First-principles data

compound & case & method & remark & result \\
\hline
a-Si$_3$N$_4$ with an areal density of 4.3 per nm² for NH$_2$ and 4.3 per nm² for NH & reaction N-H* + HfCl4 → N-HfCl3* + HCl at a full inhibitor layer of benzenethiol (bound by PhSH + NH2* → C6H5S* + NH3; 3.4 per nm²), cell footprint 1.16 nm² & r2SCAN+rVV10 & one patch of a glass that a learned potential made; the slab has a lower form & Bader net atomic charge of the reacting H at the saddle point 0.42 e; Bader net atomic charge of the reacting Hf at the saddle point 2.44 e; Bader net atomic charge of the reacting Cl at the saddle point -0.55 e \\
amorphous SiO2 with 4.1 OH per nm² & reaction O-H* + SiPh(OMe)3 → O-SiPh(OMe)2* + MeOH (first ligand exchange), 1.45 nm² cell & r2SCAN+rVV10 & one patch of a glass that a learned potential made & Bader net atomic charge on the reacting H atom, transition state 0.66 e; Bader net atomic charge on the reacting Si atom, transition state 3.21 e \\
a-HfO$_2$ (6.7 OH/nm²) & reaction C4H7O2* + H* → nPrCOOH at a full inhibitor layer of butanoic acid (bound by nPrCOOH + OH* → C4H7O2* + H2O; 5.0 per nm²), cell footprint 1.19 nm² & r2SCAN+rVV10 & one patch of a glass that a learned potential made & Bader net atomic charge of the reacting H at the saddle point 0.65 e \\
a-TiO$_2$ (4.1 OH/nm²) & reaction O-H* + HfCl4 → O-HfCl3* + HCl at a full inhibitor layer of 3-hexyne (bound by hexyne + H* → C6H11*; 2.7 per nm²), less one molecule per cell,, cell footprint 1.46 nm² & r2SCAN+rVV10 & an unconfirmed saddle; one patch of a glass that a learned potential made & Bader net atomic charge of the reacting H at the saddle point 0.49 e; Bader net atomic charge of the reacting Hf at the saddle point 2.55 e; Bader net atomic charge of the reacting Cl at the saddle point -0.55 e \\